Simulation summary

Sc10Ga3Bi3 [P-62m], neutral O interstitial, 32-atom cell, from the pure elements by SOGGA (remark: doubtful: it includes the strain energy of another functional's geometry) => E_f -5.72 eV
Pb4S3Se [P21/m], (001) surface, 11.9 Å film by DFT (LDA) => IP 4.75 eV